Calculated properties

At the PET-OMat-S+D3(BJ) (machine-learned potential) level, Na2LiSb (space group #225) shows a cell volume per atom of 23.0 Å³/atom.
According to DFT (r2SCAN), PbCO2Cl (space group C2/m) (+1% biaxial strain in the (010) plane) has a longest Pb–X distance (X = first-shell neighbor) of 2.771 Å and a (010) out-of-plane strain of -0.436 %.
At the DFT (PBEsol) level, PbMg2SeTe2 (space group #8) shows a lowest optical phonon frequency at Γ (imaginary shown as negative) of 27.60 cm-1, a direction-averaged optical dielectric constant of 6.827 and a long-wavelength refractive index n_∞ averaged over polarisation directions of 2.613.
At the r²SCAN+D3(BJ) level, ZrSHCl (space group #160) ([1-100] axis strained uniaxially by +1.2%) shows a lowest optical phonon frequency at Γ (imaginary shown as negative) of 182.8 cm-1.